Calculated properties

CaNi3Zn2 (P6/mmm, no. 191) was studied in PET-OMat-S (machine-learned potential) (remark: without LO-TO splitting), where its highest zone-center phonon equals 286 cm⁻¹. Li2O4SrTi (I-42m, no. 121) (at the lattice parameters of Li2BaTiO4) was studied in DFT-r2SCAN (remark: without LO-TO splitting), where its highest zone-center phonon equals 703 cm⁻¹. Within DFT-r2SCAN, AlIn2PSb2 (Cm, no. 8) (at a pressure of 4 GPa) (remark: without LO-TO splitting) is found to have a highest zone-center phonon of 442 cm⁻¹. F3Li2Rb (I4/mmm, no. 139) was studied in DFT-HSE06 (remark: without LO-TO splitting), where its highest zone-center phonon equals 457 cm⁻¹. ZrMoNbN3 (P3m1) was studied in DFT-r2SCAN (remark: without LO-TO splitting), where its highest zone-center phonon equals 559 cm⁻¹. Within DFT-r2SCAN, Co2PtTi (P4/mmm, no. 123) (under biaxial strain of -0.75% in the (001) plane) (remark: doubtful; without LO-TO splitting) is found to have a highest zone-center phonon of 263 cm⁻¹. Within WC, Cu3RbSSe (P3m1, no. 156) (remark: without LO-TO splitting) is found to have a highest zone-center phonon of 420 cm⁻¹. Within DFT-r2SCAN, In4SbAs5 (Imm2) (on the lattice of In4GaAs5) (remark: without LO-TO splitting) is found to have a highest zone-center phonon of 248 cm⁻¹. Within MACE-MPA-0 (machine-learned potential), ordered In0.5Al0.5P0.25Sb0.75 (R3m, no. 160) (at the lattice parameters of In2Ga2PSb3) (remark: without LO-TO splitting) is found to have a highest zone-center phonon of 384 cm⁻¹. Within DFT (LDA), BrCsF2 (P63/mmc, no. 194) (remark: without LO-TO splitting) is found to have a highest zone-center phonon of 519 cm⁻¹. GeIn2N4Zn (I-42m, no. 121) was studied in MACE-MPA-0+D3(BJ) (machine-learned potential) (remark: without LO-TO splitting), where its highest zone-center phonon equals 677 cm⁻¹. B2Ir3Sr (P6/mmm, no. 191) was studied in PET-OMat-S (machine-learned potential) (remark: without LO-TO splitting), where its highest zone-center phonon equals 638 cm⁻¹. Within DFT-PBEsol, Cs2NaInI4 (P2/m) (remark: doubtful: two programs disagree under PBEsol; without LO-TO splitting) is found to have a highest zone-center phonon of 109 cm⁻¹. Within DFT-PBEsol, Al2Se4Te (I4/m, no. 87) (under biaxial strain of +1% in the (001) plane) (remark: without LO-TO splitting) is found to have a highest zone-center phonon of 404 cm⁻¹. Al5CoPt (Cm, no. 8) was studied in DFT-PBEsol (remark: without LO-TO splitting), where its highest zone-center phonon equals 409 cm⁻¹. Within DFT-HSE06, Ga2InTe2 (R3m, no. 160) (remark: without LO-TO splitting) is found to have a highest zone-center phonon of 150 cm⁻¹.